Simulation summary

With scalar-relativistic r²SCAN, we obtain for the Ti + Pd system (two neutral atoms in free space) (lowest electronic state found, unrestricted calculation) a net number of unpaired spins at a separation of 0.25 Å of 0.00, a net number of unpaired spins at a separation of 0.3 Å of 0.00, a net number of unpaired spins at a separation of 0.35 Å of 0.00, a net number of unpaired spins at a separation of 0.4 Å of 0.00, a net number of unpaired spins at a separation of 0.45 Å of 0.00 and a net number of unpaired spins at a separation of 0.5 Å of 2.
With scalar-relativistic r²SCAN, we obtain for an isolated pair of neutral Ga and Sr atoms (lowest electronic state found, spin-unrestricted) a net number of unpaired spins at a separation of 2 Å of 3, a net number of unpaired spins at a separation of 2.2 Å of 3, a net number of unpaired spins at a separation of 2.4 Å of 3 and a net number of unpaired spins at a separation of 2.6 Å of 3.
Calculations on the Ru + Au system (two neutral atoms in free space) (lowest electronic state found, unrestricted calculation) with scalar-relativistic Hartree-Fock (remark: unlike r2SCAN's) yield a net number of unpaired spins at a separation of 0.6 Å of 3, a net number of unpaired spins at a separation of 1.8 Å of 5, a net number of unpaired spins at a separation of 2 Å of 5 and a net number of unpaired spins at a separation of 2.2 Å of 5.
With scalar-relativistic ωB97M-V, we obtain for the Pd + Hf system (two neutral atoms in free space) (lowest electronic state found, unrestricted calculation) (remark: unlike r2SCAN's) a net number of unpaired spins at a separation of 0.6 Å of 2.